[B3LYP-D4/C-PCM] 3rd TS for Ti-O cleavage with HF2⁻(aq) as the etching species and the Ti(OH)2F-OTi(OH)3 cluster standing in for TiO2, 3 further explicit waters, etchant at 1 mol/L, a path on which the metal first binds the new group; at this point: Ti-O breaks: Ti-O distance (bond to the leaving group) = 3.294 Å, magnitude of the imaginary frequency = 45 cm-1
[B3LYP-D4/C-PCM] TS2 of aqueous HF etching of the Ti-O bond in TiF3-OSi(OH)3, a cluster model of a Ti silicate, 3 further explicit waters, etchant at 1 mol/L, a path on which the metal first binds the new group; at this point: H transfer: Ti-O distance (bond to the leaving group) = 2.039 Å, magnitude of the imaginary frequency = 465 cm-1